wurtzite gallium(III) nitride, lithium on the gallium site neighboring lithium in an interstitial position (Li_{Ga}–Li_{i}), charge 0, spin 1/2, about Cs symmetry, nucleus: Li with 4 N at 1.85 to 2.29 Å, 1 Li at 2.03 Å and 3 Ga at 2.47 to 2.58 Å, part of the defect, 3.11 Å from the atom with the most spin / PBEsol on HSE06 geometries / isotropic HFCC of ⁷Li 7.71 MHz / ⁷Li dipolar hyperfine coupling T (A∥ = a_iso + 2T) 0.13 MHz / ⁷Li quadrupolar coupling constant CQ -0.38 MHz / spin density integrated over the atom's Voronoi cell 0.004 electrons
monoclinic gallia, lithium on the gallium site neighboring zirconium on the gallium site (LiGa–ZrGa), charge 0, spin 1/2, on the Ga site with 4 O at a mean 1.84 Å and the Ga site with 6 O at a mean 2.00 Å, about C1 symmetry, nucleus: Li with 4 O at 1.86 to 1.94 Å, part of the defect, 1.94 Å from the atom with the most spin / PBEsol on HSE06 geometries / isotropic HFCC of ⁷Li -2.22 MHz / ⁷Li dipolar hyperfine coupling T (A∥ = a_iso + 2T) 2.09 MHz / ⁷Li quadrupolar coupling constant CQ -0.11 MHz / spin density integrated over the atom's Voronoi cell -0.003 electrons